[rev-vdW-DF2//r2SCAN+rVV10] clean Ge(001)-2×1, strained by −1.5% in its plane, reaction Si2H6(g) → Si2H5* + H* (dissociative adsorption) at the two atoms of one dimer (bare Ge and bare Ge), 2.48 nm² cell (remark: not checked against measurements): binding energy before reaction (negative if bound) = -0.41 eV, energy of the product relative to the separated reactants = -1.36 eV